DFT results

Calculations on a (1 1 0) slab of cubic TiNbMnRu intermetallic (F-43m, #216) (6.5 Å slab) with DFT (r2SCAN) (remark: doubtful) yield a net magnetic moment μ of 0.43 μ_B/atom.